Simulation summary

With DFT-r2SCAN, we obtain for Ba4InSbO8 (Cmmm) a maximum phonon frequency of 710 cm-1, an average phonon wavenumber of 263 cm-1, a θD (from mean phonon frequency) of 505 K, a max. phononic bandgap width of 22 cm-1, an E_ZPE of 49.0 meV per atom and a constant-volume specific heat (Cv, 298 K) of 0.324 kJ/(kg K).
With r2SCAN+U, we obtain for MnV3O8 (Cm) (remark: may be too low, without LO-TO splitting) a maximum phonon frequency of 970 cm-1.
With r2SCAN+rVV10, we obtain for Tl3PS4 (Pnma) a maximum phonon frequency of 552 cm-1, a frequency of the highest longitudinal optical (LO) mode at the Γ point of 552 cm-1, an average phonon wavenumber of 175 cm-1, a θD (from mean phonon frequency) of 335 K, a max. phononic bandgap width of 137 cm-1 and an E_ZPE of 32.5 meV per atom.
With DFT-r2SCAN, we obtain for Ag2MnSnS4 (I-4) a maximum phonon frequency of 357 cm-1, a frequency of the highest longitudinal optical (LO) mode at the Γ point of 357 cm-1, an average phonon wavenumber of 175 cm-1, a θD (from mean phonon frequency) of 335 K, a max. phononic bandgap width of 31 cm-1 and an E_ZPE of 32.5 meV per atom.